First-principles data

r²SCAN run on Au2HfAl (Fm-3m), r2SCAN structure (remark: the lattice has imaginary phonons at 295 K in one or more functionals) finished: ballistic conductance per area (across the (001) plane) = 0.521 ×10¹⁵ S/m², ballistic conductance per area (across the (110) plane) = 0.549 ×10¹⁵ S/m², ballistic conductance per area (across the (111) plane) = 0.584 ×10¹⁵ S/m²
r²SCAN with spin–orbit coupling run on hexagonal Ni2Ga (P63/mmc, no. 194), r2SCAN structure (remark: the lattice has imaginary phonons at 295 K in one or more functionals) finished: ballistic conductance per area (across the (0001) plane) = 0.447 ×10¹⁵ S/m², ballistic conductance per area (across the (10-10) plane) = 0.745 ×10¹⁵ S/m², ballistic conductance per area (across the (11-20) plane) = 0.719 ×10¹⁵ S/m², ballistic conductance per area (across the (10-11) plane) = 0.646 ×10¹⁵ S/m²